amorphous SiO2 with 4.1 OH/nm², reaction O-H* + Ru(cymene)(chd) → O-Ru(cymene)(chd·H)* (Ru(cymene)(chd) = (1,3-cyclohexadiene)(p-cymene)ruthenium) at a full inhibitor layer of acetic acid (bound by AcOH + OH* → C2H3O2* + H2O; 3.4 per nm²), 1.45 nm² cell by r²SCAN+rVV10 (remark: not checked against measurements; a spectator ligand has slipped on or left its metal; one patch of a glass that a learned potential made; the slab has a lower form) => reaction energy (from the separated reactants to the adsorbed products) 0.94 eV
low-density amorphous structure of InGaZnO4 at 5.24 grams per cubic centimetre, O atom (bonded to 2 Ga and 1 Zn; 3.79 Å from the defect) at an O vacancy holding two H (charge +2; as one H on metal and a hydroxyl; the missing O was bonded to 2 In and 2 Zn; nearest metals In at 2.0 Å, In at 2.2 Å, Zn at 2.2 Å, Zn at 2.3 Å and Ga at 3.4 Å) by LAK on r²SCAN geometries (remark: such values missed their lab check; a learned potential made the glass) => quadrupole coupling C_Q of ¹⁷O 4.35 MHz
F at the Σ7 [-111] symmetric tilt boundary with a (321) boundary plane in bcc Mo, one solute atom per 0.93 nm² by DFT-r2SCAN (remark: this method missed its lab check) => segregation energy from a substitutional site in bulk Mo (negative if bound) (most stable site) -2.70 eV
Si (space group Fd-3m), ordered alloy with Sn substituting for 1 of 32 Si atoms, neutral Si31Sn cell of symmetry I-43m, in tension along [111], other stresses relaxed by DFT-r2SCAN => true tensile stress (at 15% tensile strain) 19.8 GPa, true tensile stress (at 17.5% tensile strain) 20.4 GPa, true tensile stress (at 20% tensile strain) 20.3 GPa, true tensile stress (at 22.5% tensile strain) 6.96 GPa
Ru (space group Fm-3m), γ-line for a rigid shift of 1/2[110] on the (001) plane by RPBE on r²SCAN geometries (remark: not checked against measurements) => unstable stacking fault energy (relaxed only along the normal) 1199 mJ/m²
hydroxylated monoclinic HfO2(-111), with 2.3 terminal OH and 2.3 bridging OH per nm², band of the Si-C stretch of CH3 bonded to Si (mixed with the rock of CH3 bonded to Si; 2 modes per cell) at the reacting site after the step O-H* + SiMe2(NMe2)2 → O-SiMe2(NMe2)* + HNMe2, 1.3 nm² cell by rev-vdW-DF2 (remark: the product may have lower forms) => mean length of the stretching bonds 1.881 Å
gaseous Zn(OSiH3)⁺, singlet, cation of: (siloxo)zinc by ωB97X-D3(BJ) (remark: the ion is at best metastable) => Hirshfeld charge on the Zn atom 1.12 e, Hirshfeld charge on the siloxo ligand -0.12 e
Zr(OMe)4 adsorbed on hydroxylated α-Al2O3(0001), with 15.3 bridging OH per nm², coverage 0.73 per nm², intact by r²SCAN+rVV10 => deformation energy of the surface 1.20 eV, deformation energy of the adsorbate 1.84 eV, interaction energy of the deformed adsorbate and surface -4.99 eV, nonlocal dispersion term of the adsorption energy -0.65 eV